Computed values

| formula | symmetry | functional | result |
|---|---|---|---|
| Ni5P6TeO24 | R3, No. 146 | r2SCAN+U | distance to the next valence band of its spin 0.05 eV |
| Tl3CeSb2Se6 | C2/m, No. 12 | r2SCAN+rVV10 | distance to the next valence band of its spin 0.74 eV; distance to the valence top of the other spin 0.71 eV |
| Sr2Ti6O13 | C2/m, No. 12 | r2SCAN+U | distance to the next valence band of its spin 0.04 eV |
| Nd2Cu2O5 | Pbam, No. 55 | r2SCAN | distance to the next valence band of its spin 0.00 eV |
| C24H24Cl2CuN8O10 | P-1, No. 2 | r2SCAN+rVV10 | distance to the next valence band of its spin 0.00 eV; distance to the valence top of the other spin 0.03 eV |
| Na3PaTi2S6 | C2/m, No. 12 | r2SCAN | distance to the next valence band of its spin 0.00 eV |
| CaCu3O4 | Cmmm | r2SCAN | distance to the next valence band of its spin 0.34 eV |
| BaDy2CoO5 | Pnma, No. 62 | r2SCAN+U | distance to the next valence band of its spin 0.00 eV |
| TiVO3 | R3c | r2SCAN+U | distance to the next valence band of its spin 0.29 eV |
| Ba2InTiSe5 | Cmc21, No. 36 | r2SCAN+rVV10 | distance to the next valence band of its spin 0.98 eV |
| Mn2V3O8 | C2/m, No. 12 | r2SCAN+U | distance to the next valence band of its spin 0.01 eV |
| CrSnVO6 | P42nm | r2SCAN+U | distance to the next valence band of its spin 0.00 eV |